{"formula": "As2 Hf1 Pb2 Zr3", "sg": "No. 164", "case": "ordered P-3m1 structure with 17% unlike-atom pairs", "xc": "r2SCAN+rVV10+SOC", "remark": "doubtful: it includes the strain energy of another functional's geometry", "energy relative to the P3m1 ordering [meV/atom]": 0.090}
{"formula": "Mg2HgCdSe4", "sg": "P3", "xc": "MS0", "remark": "doubtful: it includes the strain energy of another functional's geometry", "energy relative to the P3m1 ordering [meV/atom]": 0.315}
{"formula": "As2 Bi2 Hf3 Ti1", "sg": "No. 187", "xc": "WC", "remark": "doubtful: it includes the strain energy of another functional's geometry", "energy relative to the P3m1 ordering [meV/atom]": 1.910}
{"formula": "S1 Se1 W1", "sg": "No. 187", "case": "ordered P-6m2 structure with 0% unlike-atom pairs", "xc": "GFN1-xTB (tight binding)", "remark": "doubtful: it relaxed to a cell whose proportions differ from the given one's by over 8%", "energy relative to the P3m1 ordering [meV/atom]": -3.380}
{"formula": "Hf1 Mo2 N4 Nb1", "sg": "No. 164", "case": "ordered P-3m1 structure with 0% unlike-atom pairs", "xc": "AM05", "remark": "doubtful: it includes the strain energy of another functional's geometry", "energy relative to the P3m1 ordering [meV/atom]": -2.962}
{"formula": "Ag1 Au1 Cu3 In1", "sg": "No. 164", "case": "ordered P-3m1 structure with 0% unlike-atom pairs", "xc": "rev-vdW-DF2", "remark": "doubtful: it includes the strain energy of another functional's geometry", "energy relative to the P3m1 ordering [meV/atom]": 22.95}
{"formula": "Sb4 Ti1 Zr3", "sg": "No. 187", "case": "ordered P-6m2 structure with 50% unlike-atom pairs", "xc": "HSE", "remark": "doubtful: it includes the strain energy of another functional's geometry", "energy relative to the P3m1 ordering [meV/atom]": 0.002}
{"formula": "Al2 N2 Ti3 V1", "sg": "No. 164", "case": "ordered P-3m1 structure with 0% unlike-atom pairs", "xc": "MACE-MPA-0 (machine-learned potential)", "energy relative to the P3m1 ordering [meV/atom]": 1.697}